## low-density amorphous InGaZnO4 (5.53 g/cm³), O atom (bonded to 2 In and 1 Zn; 3.57 Å from the defect) at an O vacancy holding two H (charge +2; as one H on metal and a hydroxyl; the missing O was bonded to 1 In and 2 Ga; nearest metals Ga at 1.7 Å, In at 2.2 Å, Ga at 2.5 Å, Zn at 3.0 Å and Ga at 3.5 Å)
LAK on r2SCAN geometries results
remark: such values missed their lab check; a learned potential made the glass
quadrupole coupling C_Q of ¹⁷O: 5.58 MHz